Calculations on the product complex of the gas-phase ligand exchange Ir(acac)(cod) + SiH2Cl2 → Ir(cod)Cl + SiH2ClOC(CH3)(CHC(CH3)(O)) (singlet; acac: acetylacetonate, cod: 1,5-cyclooctadiene) with ωB97X-D3(BJ) yield an iridium–oxygen distance for the bond that the reaction cleaves of 3.34 Å, a Mayer bond order of the reaction's scissile Ir–O bond of 0.00, a silicon–chlorine distance for the bond that the reaction cleaves of 3.36 Å, a Mayer bond order of the reaction's scissile Si–Cl bond of 0.07, a r_Ir–Cl (bond formed during the reaction) of 2.36 Å and a Mayer bond order of the Ir–Cl bond formed in the reaction of 0.65.